DFT results

compound	symmetry	expt.	theory	remark	result
orthorhombic AgGaTeSe	Pna2_1, No. 33	-	r2SCAN+rVV10	-	hole mass in the heaviest direction 1.81 mₑ; holes' distance to the next band at their edge 0.04 eV; electrons' least distance to the next band, among the states near their edge 0.87 eV; holes' least distance to the next band, among the states near their edge 0.01 eV; distance from the electrons' edge to the other spin's 0.00 eV; distance from the holes' edge to the other spin's 0.00 eV
RbCd3V3O11	P21/c	-	DFT-r2SCAN	-	hole mass in the heaviest direction 44.01 mₑ; holes' distance to the next band at their edge 0.12 eV; electrons' least distance to the next band, among the states near their edge 0.00 eV; holes' least distance to the next band, among the states near their edge 0.00 eV; distance from the electrons' edge to the other spin's 0.00 eV; distance from the holes' edge to the other spin's 0.00 eV
Ag2Se	Pbcm	Ag2Se (P212121): hole mass = 0.54 m_e	DFT-r2SCAN	-	hole mass in the heaviest direction 1.38 mₑ; holes' distance to the next band at their edge 0.64 eV; electrons' least distance to the next band, among the states near their edge 0.16 eV; holes' least distance to the next band, among the states near their edge 0.00 eV; mean mass of the heavier carrier 0.85 mₑ
tetragonal AlTaO4	I4_1md, No. 109	-	DFT-r2SCAN	-	hole mass in the heaviest direction 2.14 mₑ; holes' distance to the next band at their edge 0.67 eV; electrons' least distance to the next band, among the states near their edge 0.57 eV; holes' least distance to the next band, among the states near their edge 0.66 eV; mean mass of the heavier carrier 1.79 mₑ; ratio of the heavier carrier's mean mass to the lighter one's 1.32
rhombohedral KYS2	R-3m, No. 166	-	DFT-r2SCAN	-	hole mass in the heaviest direction 4.18 mₑ; holes' distance to the next band at their edge 0.00 eV; least vertical distance from the electrons' band to the next, near its edge 2.38 eV; holes' least distance to the next band, among the states near their edge 0.00 eV; distance from the electrons' edge to the other spin's 0.00 eV; distance from the holes' edge to the other spin's 0.00 eV
GePSe	C2	-	r2SCAN+rVV10	-	hole mass in the heaviest direction 1.62 mₑ; holes' distance to the next band at their edge 0.54 eV; electrons' least distance to the next band, among the states near their edge 0.49 eV; holes' least distance to the next band, among the states near their edge 0.35 eV; mean hole mass within the layers 1.00 mₑ
edgarbaileyite (Hg6Si2O7)	-	-	DFT-r2SCAN	or more	hole mass in the heaviest direction 50 mₑ
defect chalcopyrite HgGa2Se4	I-4, No. 82	-	DFT-r2SCAN	-	hole mass in the heaviest direction 0.84 mₑ; holes' distance to the next band at their edge 0.00 eV; electrons' least distance to the next band, among the states near their edge 1.68 eV; holes' least distance to the next band, among the states near their edge 0.00 eV; distance from the electrons' edge to the other spin's 0.00 eV; distance from the holes' edge to the other spin's 0.00 eV